Simulation summary

| formula | symmetry | theory | plasma frequency [eV] | rms Fermi velocity [×10⁵ m/s] | resistivity times mean free path [×10⁻¹⁶ Ω m²] | lowest plasma frequency [eV] | highest plasma frequency [eV] | resistivity times mean free path along best axis [×10⁻¹⁶ Ω m²] |
|---|---|---|---|---|---|---|---|---|
| Pd4Cu3As2 | P-3m1 | r2SCAN meta-GGA | 5.30 | 7.04 | 12.5 | 3.36 | 6.05 | 9.69 |
| Ca2 Ga10 Pt1 | I4/mmm, no. 139 | r2SCAN meta-GGA | 5.02 | 8.62 | 17.7 | 3.34 | 5.68 | 13.9 |
| MoAlB MAB phase | - | r2SCAN meta-GGA | 3.06 | 4.33 | 24.8 | 1.76 | 4.04 | 14.5 |
| Ca1 Ga1 Mg1 | Pmmn, no. 59 | r2SCAN meta-GGA | 4.15 | 6.28 | 19.6 | 1.57 | 5.74 | 11.8 |